AsSe₃S₂F [P1] by HSE06+D3(BJ) => formation energy -0.4 eV/atom
Al₅Ni₄Pt [P4/mmm] by GGA-PBEsol => formation energy -0.7 eV/atom
VGe [P2₁3] by PET-MAD-S 1.6 (machine-learned potential) => formation energy -0.3 eV/atom
ordered In₀.₇₅Al₀.₂₅P₀.₅Sb₀.₅ [P3m1] by HSE06 hybrid DFT => formation energy -0.3 eV/atom
Ga₂Mg [P6̄2m] by DFT-LDA => formation energy -0.1 eV/atom; vs experiment: Ga2Mg (phase not stated): formation enthalpy = -34.2 kJ/mol (referred to solid Mg and solid Ga)
Ir₂NbTaLa [I4̄m2] by optB88-vdW => formation energy -0.6 eV/atom
SnPb₄S₃TeSe [Imm2] by PET-OMat-S (machine-learned potential) => formation energy -0.5 eV/atom
ordered Ba₀.₂₅Ca₀.₇₅O [Cmmm] by r2SCAN meta-GGA => formation energy -3.0 eV/atom
Y2PtAg [Amm2] by GGA-PBEsol => formation energy -0.8 eV/atom
Al₂GaYN₄ [Cm] by vdW-DF-C09 (remark: doubtful: it includes the strain energy of another functional's geometry) => formation energy -1.4 eV/atom
AuRb₃I₂ [Immm] by vdW-DF2 => formation energy -1.5 eV/atom
Cu2InSnSb2 [R3m] by HSE06 hybrid DFT => formation energy 0.0 eV/atom
ZnAu₂Sc₂Ag₃ [P4̄m2] by optB86b-vdW (remark: doubtful: it includes the strain energy of another functional's geometry) => formation energy -0.4 eV/atom
MgHfPdIn [F-43m] by OFR2 => formation energy -0.4 eV/atom
Ag₃Si [P6₃/mmc] by r2SCAN meta-GGA => formation energy 0.2 eV/atom
ordered In₀.₅Ga₀.₅P [Pmc2₁] by PET-MAD-S 1.6 (machine-learned potential) => formation energy -0.4 eV/atom